Cs3InTa2F14 (P21/m) / DFT (r2SCAN) / density 4.75 g/cm³ / energy above competing phases 28 meV/atom / cohesive energy 4.95 eV/atom
monoclinic Rb2CaHgF6 (P21/c) / DFT (r2SCAN) / density 4.88 g/cm³ / energy above competing phases 2 meV/atom / cohesive energy 3.88 eV/atom
SrLa3Al4O12 (Im-3m) / DFT (r2SCAN) / density 6.14 g/cm³ / energy above competing phases 18 meV/atom / cohesive energy 6.53 eV/atom / states at Fermi level 0.42 per eV per atom
tetragonal PtTiCl6 (I4122) / r2SCAN+U / density 2.66 g/cm³ / energy above competing phases 33 meV/atom
monoclinic BeSc2GeS6 (P21/c) / DFT (r2SCAN) / density 2.77 g/cm³ / energy above competing phases 54 meV/atom / cohesive energy 4.76 eV/atom
Sr2YS3 (P63/mmc) / r2SCAN+rVV10 / density 4.02 g/cm³ / energy above competing phases 70 meV/atom / cohesive energy 5.27 eV/atom
NaPaO3 (Pnma) / DFT (r2SCAN) / density 6.92 g/cm³ / energy above competing phases 10 meV/atom / cohesive energy 6.50 eV/atom
monoclinic Ni2Fe3RhO8 (C2/m) / r2SCAN+U / density 5.83 g/cm³ / energy above competing phases -8 meV/atom
tetragonal Sr2NiRuO6 (P4/mbm) / DFT (r2SCAN) / density 6.16 g/cm³ / energy above competing phases 54 meV/atom / cohesive energy 5.16 eV/atom / states at Fermi level 0.20 per eV per atom
TiTa3Si2 (Cmmm) / DFT (r2SCAN) / density 11.28 g/cm³ / energy above competing phases -6 meV/atom / cohesive energy 6.97 eV/atom / states at Fermi level 0.58 per eV per atom
monoclinic Pt2Au3GeTe12 (P2/m) / r2SCAN+rVV10 / density 9.11 g/cm³ / energy above competing phases 26 meV/atom / cohesive energy 3.38 eV/atom / states at Fermi level 0.45 per eV per atom
hexagonal Pt2Sn3 (P63/mmc) / DFT (r2SCAN) / density 11.48 g/cm³ / energy above competing phases -6 meV/atom / cohesive energy 4.74 eV/atom / states at Fermi level 0.30 per eV per atom
NiNb29N50 (Amm2) / DFT (r2SCAN) / density 5.61 g/cm³ / energy above competing phases 60 meV/atom / cohesive energy 6.35 eV/atom / states at Fermi level 0.14 per eV per atom
monoclinic ordered Sr0.5Ca0.5NdGaO4 (P21) / rev-vdW-DF2 / density 6.24 g/cm³ / energy above competing phases 41 meV/atom
orthorhombic Mg4NiO5 (Ama2) / r2SCAN+U / density 4.14 g/cm³ / energy above competing phases 81 meV/atom
Cu7Sn6Bi2 (P-3m1) / DFT (r2SCAN) / density 8.68 g/cm³ / cohesive energy 3.38 eV/atom / states at Fermi level 0.35 per eV per atom